First-principles data

optB88-vdW predicts that the (101) surface of Rh4PtGa5 (P4/mmm) (8.6 Å film) has a work function φ of 4.15 eV. HSE06 gives the (101) face of Y<sub>5</sub>PdIn<sub>4</sub> (P4/mmm) (film 6.9 angstroms in thickness) a work function φ of 3.63 eV. PBEsol+SOC gives the (100) face of YbCr<sub>2</sub>Si<sub>2</sub> (I4/mmm) (film 3.7 angstroms in thickness) a work function φ of 4.13 eV. PBEsol gives the (100) face of NbRu<sub>5</sub> (Cmmm) (film 5.7 angstroms in thickness) a work function φ of 4.81 eV. r2SCAN gives the (100) face of TaAlB (Cmcm) (film 9.9 angstroms in thickness) a work function φ of 4.50 eV. LDA gives a (100)-oriented slab of RuAl<sub>8</sub> (approximately 13 Å thick, {110} in cubic notation, with gallium replacing the outermost aluminum) a work function φ of 4.40 eV. Measurements on Mo2C (phase not stated) find a work function of 4.74 eV. PBEsol predicts that the (10-10) surface of Mo2C (P-31m) (9.0 Å film) has a work function φ of 4.51 eV. r2SCAN predicts that a neutral Te vacancy in a sheet of ZrTe (36-atom cell) has a work function φ of 3.71 eV. PBEsol predicts that the (100) face of Sr<sub>3</sub>Al<sub>2</sub>Sn<sub>2</sub> (Immm) (film 6.7 angstroms in thickness) has a work function φ of 3.23 eV. r2SCAN predicts that the (100) face of BaZnBiSb (I4/mmm) (film 9.1 angstroms in thickness) has a work function φ of 3.64 eV. r2SCAN gives a (110)-oriented slab of Ta<sub>4</sub>Nb<sub>4</sub>Mo (~14 Å thick, indexed on the ordered crystal's axes) a work function φ of 4.73 eV. PBEsol predicts that neutral Pt on the Nb site (site 2 of 2) in a sheet of PtSnNb<sub>2</sub>S<sub>8</sub> (36-atom simulation cell) has a work function φ of 5.75 eV. r2SCAN gives the (110) face of CoSn<sub>4</sub> (I4<sub>1</sub>/acd) (film 8.7 angstroms in thickness) a work function φ of 4.39 eV. r2SCAN predicts that a (11-20) film of AuBi2As (about 10 Å thick (on the ordered crystal's own axes)) has a work function φ of 4.37 eV. HSE06 predicts that the (010) face of TiBi<sub>2</sub> (Fddd) (film 7.6 angstroms in thickness) has a work function φ of 4.15 eV. r2SCAN gives the (10-10) face of RuCoCu (P-3m1) (film 6.7 angstroms in thickness) (remark: doubtful) a work function φ of 4.51 eV. HSE06 gives the (010) face of IrPdSi<sub>2</sub> (P2<sub>1</sub>/m) (film 5.3 angstroms in thickness) a work function φ of 4.89 eV. r2SCAN predicts that the (010) face of Y<sub>5</sub>ZrSb<sub>6</sub> (C2/m) (film 12.8 angstroms in thickness) has a work function φ of 3.57 eV. HSE06 gives the (110) surface of Rh8Cu (I4/mmm) (16.9 Å film) a work function φ of 5.15 eV. PBEsol gives the (001) face of Cr<sub>2</sub>Pd<sub>6</sub>Ni (Fmmm) (film 11.6 angstroms in thickness) (remark: not the ground state) a work function φ of 4.90 eV. HSE06 predicts that the (100) face of SrAu<sub>2</sub>Al<sub>2</sub> (P4/nmm) (film 8.9 angstroms in thickness) has a work function φ of 3.70 eV. HSE06 predicts that the (110) face of TiVRhGa (F-43m) (film 4.3 angstroms in thickness) (remark: doubtful: this k-mesh is coarse for a metal) has a work function φ of 4.31 eV. EV93 gives the (110) face of LiTaIrAl (F-43m) (film 15.1 angstroms in thickness) a work function φ of 3.34 eV. r2SCAN+SOC gives the (001) face of Y<sub>2</sub>Pt<sub>6</sub>Al (C2/m) (film 12.0 angstroms in thickness) a work function φ of 4.70 eV. r2SCAN+D3(BJ) gives the (100) face of Y<sub>3</sub>Sc<sub>2</sub>InN<sub>6</sub> (C2/m) (film 5.0 angstroms in thickness) a work function φ of 2.97 eV. BEEF-vdW predicts that the (110) face of Hf<sub>5</sub>Ru<sub>4</sub>Co (P4/mmm) (film 9.1 angstroms in thickness) has a work function φ of 4.49 eV. PBEsol gives the (11-20) face of Hf<sub>2</sub>CSi (P6<sub>3</sub>/mmc) (film 6.5 angstroms in thickness) a work function φ of 3.35 eV. r2SCAN gives the (10-11) face of BaFe<sub>2</sub>H<sub>6</sub> (P6/mmm) (film 12.3 angstroms in thickness) a work function φ of 3.51 eV. PBEsol predicts that the (100) face of ReCr<sub>2</sub>O<sub>6</sub> (P4<sub>2</sub>/mnm) (film 4.5 angstroms in thickness) has a work function φ of 5.17 eV. r2SCAN predicts that the (11-20) face of RuCo<sub>2</sub>Ni (R3m) (film 3.8 angstroms in thickness) (remark: doubtful) has a work function φ of 4.15 eV. WC predicts that the (11-20) face of Pd<sub>2</sub>AsTe (P-6m2) (film 9.9 angstroms in thickness) has a work function φ of 4.76 eV. r2SCAN gives the (100) face of FeIr<sub>2</sub>Rh (I4/mmm) (film 7.6 angstroms in thickness) a work function φ of 5.01 eV.